| Formula | Space group | System | Theory | Remark | Result |
|---|---|---|---|---|---|
| Zn2CdSe3 | No. 9 | - | ensemble Monte Carlo (on r²SCAN's valleys corrected by HSE06) | - | mean velocity of electrons over their first 50 nm at 100 kV/cm 3.59 10⁷ cm/s; drift velocity of electrons at 100 kV/cm 0.81 10⁷ cm/s |
| Ga2ZnGeN4 | No. 31 | bands: hse06, direction: fastest, kelvin: 300, field: 100, length: 50, alpha: 0.25 | ensemble Monte Carlo (on r²SCAN's valleys corrected by HSE06, with an input set by hand) | with an input chosen by hand | mean velocity of electrons over their first 50 nm at 100 kV/cm 2.31 10⁷ cm/s; electron mobility along the field by Monte Carlo 1700 cm²/(V s) |
| Zn2SrO3 | No. 36 | bands: hse06, direction: fastest, kelvin: 300, field: 100, length: 50 | ensemble Monte Carlo (on r²SCAN's valleys corrected by HSE06) | - | mean velocity of electrons over their first 50 nm at 100 kV/cm 0.93 10⁷ cm/s; electron mobility along the field by Monte Carlo 160 cm²/(V s) |
| InYSe3 | No. 160 | bands: hse06, direction: fastest, kelvin: 300, field: 100, length: 50, height: 0.3 | ensemble Monte Carlo (on r²SCAN's valleys corrected by HSE06, with an input set by hand) | with an input chosen by hand | mean velocity of electrons over their first 50 nm at 100 kV/cm 1.27 10⁷ cm/s; electron mobility along the field by Monte Carlo 340 cm²/(V s) |
| Al2Zn3Se6 | No. 146 | - | ensemble Monte Carlo (on r²SCAN's valleys corrected by HSE06) | - | mean velocity of electrons over their first 50 nm at 100 kV/cm 2.64 10⁷ cm/s; drift velocity of electrons at 100 kV/cm 0.94 10⁷ cm/s |
| MgCdSn2As4 | I-4 | bands: hse06, direction: fastest, kelvin: 300, field: 100, length: 50, height: 0.42 | ensemble Monte Carlo (on r²SCAN's valleys corrected by HSE06, with an input set by hand) | with an input chosen by hand | mean velocity of electrons over their first 50 nm at 100 kV/cm 5.09 10⁷ cm/s; electron mobility along the field by Monte Carlo 8500 cm²/(V s) |
| spinel Sc2CdS4 | - | - | ensemble Monte Carlo (on r²SCAN's valleys corrected by HSE06) | - | mean velocity of electrons over their first 50 nm at 100 kV/cm 1.19 10⁷ cm/s; drift velocity of electrons at 100 kV/cm 1.30 10⁷ cm/s |
| CaHg2Se2S | Cmc21 | - | ensemble Monte Carlo (on r²SCAN's valleys corrected by HSE06) | - | mean velocity of electrons over their first 50 nm at 100 kV/cm 2.16 10⁷ cm/s; drift velocity of electrons at 100 kV/cm 0.99 10⁷ cm/s |
| CdAg2GeS4 | No. 82 | bands: hse06, direction: fastest, kelvin: 300, field: 100, length: 50 | ensemble Monte Carlo (on r²SCAN's valleys corrected by HSE06) | - | mean velocity of electrons over their first 50 nm at 100 kV/cm 2.48 10⁷ cm/s; electron mobility along the field by Monte Carlo 580 cm²/(V s) |
| Hg2CaTe3 | No. 9 | - | ensemble Monte Carlo (on r²SCAN's valleys corrected by HSE06) | - | mean velocity of electrons over their first 50 nm at 100 kV/cm 3.05 10⁷ cm/s; drift velocity of electrons at 100 kV/cm 0.47 10⁷ cm/s |
| SrZn2N2 | P-3m1 | - | ensemble Monte Carlo (on r²SCAN's valleys corrected by HSE06) | - | mean velocity of electrons over their first 50 nm at 100 kV/cm 2.47 10⁷ cm/s; drift velocity of electrons at 100 kV/cm 2.74 10⁷ cm/s |
| chalcopyrite GaCuS2 | - | - | ensemble Monte Carlo (on r²SCAN's valleys corrected by HSE06) | - | mean velocity of electrons over their first 50 nm at 100 kV/cm 2.65 10⁷ cm/s; drift velocity of electrons at 100 kV/cm 0.99 10⁷ cm/s |
| chalcopyrite SnMgP2 | - | - | ensemble Monte Carlo (on r²SCAN's valleys corrected by HSE06) | - | mean velocity of electrons over their first 50 nm at 100 kV/cm 1.51 10⁷ cm/s; drift velocity of electrons at 100 kV/cm 0.71 10⁷ cm/s |
| AlCu2BS4 | No. 82 | - | ensemble Monte Carlo (on r²SCAN's valleys corrected by HSE06) | - | mean velocity of electrons over their first 50 nm at 100 kV/cm 1.41 10⁷ cm/s; drift velocity of electrons at 100 kV/cm 1.27 10⁷ cm/s |
| PbSbO2Cl | I4mm | - | ensemble Monte Carlo (on r²SCAN's valleys corrected by HSE06) | - | mean velocity of electrons over their first 50 nm at 100 kV/cm 0.40 10⁷ cm/s; drift velocity of electrons at 100 kV/cm 0.41 10⁷ cm/s |
| wurtzite-stannite ZnCu2GeS4 | - | bands: hse06, direction: fastest, kelvin: 300, field: 100, length: 50, height: 0.72 | ensemble Monte Carlo (on r²SCAN's valleys corrected by HSE06, with an input set by hand) | with an input chosen by hand | mean velocity of electrons over their first 50 nm at 100 kV/cm 2.29 10⁷ cm/s; electron mobility along the field by Monte Carlo 720 cm²/(V s) |
| chalcopyrite-ordered GaSb0.5As0.5 | - | - | ensemble Monte Carlo (on r²SCAN's valleys corrected by HSE06) | - | mean velocity of electrons over their first 50 nm at 100 kV/cm 5.65 10⁷ cm/s; drift velocity of electrons at 100 kV/cm 0.59 10⁷ cm/s |
| GaZnAgSe3 | No. 8 | bands: hse06, direction: fastest, kelvin: 300, field: 100, length: 50, height: 0.56 | ensemble Monte Carlo (on r²SCAN's valleys corrected by HSE06, with an input set by hand) | with an input chosen by hand | mean velocity of electrons over their first 50 nm at 100 kV/cm 4.06 10⁷ cm/s; electron mobility along the field by Monte Carlo 1500 cm²/(V s) |
| InMg2CuSe4 | No. 121 | bands: hse06, direction: fastest, kelvin: 300, field: 100, length: 50 | ensemble Monte Carlo (on r²SCAN's valleys corrected by HSE06) | - | mean velocity of electrons over their first 50 nm at 100 kV/cm 2.80 10⁷ cm/s; electron mobility along the field by Monte Carlo 820 cm²/(V s) |
| CdIn2SiAs4 | I-42m | - | ensemble Monte Carlo (on r²SCAN's valleys corrected by HSE06) | - | mean velocity of electrons over their first 50 nm at 100 kV/cm 5.97 10⁷ cm/s; drift velocity of electrons at 100 kV/cm 0.61 10⁷ cm/s |
| ordered Cd0.25Zn0.75S | No. 215 | bands: hse06, direction: fastest, kelvin: 300, field: 100, length: 50, deformation: 1.6 | ensemble Monte Carlo (on r²SCAN's valleys corrected by HSE06, with an input set by hand) | with an input chosen by hand | mean velocity of electrons over their first 50 nm at 100 kV/cm 2.11 10⁷ cm/s; electron mobility along the field by Monte Carlo 470 cm²/(V s) |